PBE0-D3(BJ) predicts that the gas-phase reaction AlHBr2 → AlBr2 + H has a Al-H distance to the leaving ligand in the reactant of 1.564 Å, a total Wiberg-Mayer bond order to the leaving ligand of 0.88, a relaxed force constant of the bond that breaks of 228 N/m, a Bader charge on the leaving ligand in the reactant of -0.69 e and an electronic dissociation energy to unrelaxed fragments of 337 kJ/mol.